First-principles data

amorphous Al2O3 film surface with an areal OH density of 7.2/nm², MoO2Cl2 adsorbed on a full inhibitor layer of bis(dimethylamino)dimethylsilane (bound by SiMe2(NMe2)2 + H* → SiC4H12N* + C2H7N; 1.8 per nm²), less one molecule per cell,, simulation cell cross-section 1.11 nm²; rev-vdW-DF2//r2SCAN+rVV10 (remark: not checked against measurements; includes a rearrangement of the surface; one patch of a glass that a learned potential made; the slab has a lower form); adsorption energy of the intact molecule, negative when bound: -1.23 eV
clean (0001) facet of Ru, (benzene)(1,3-cyclohexadiene)ruthenium adsorbed on a full inhibitor layer of (dimethylamino)trimethylsilane (bound by SiMe3(NMe2) → SiC5H14N* + ½ H2; 1.9 per nm²), simulation cell cross-section 1.57 nm²; rev-vdW-DF2//r2SCAN+rVV10 (remark: not checked against measurements); adsorption energy of the intact molecule, negative when bound: -0.54 eV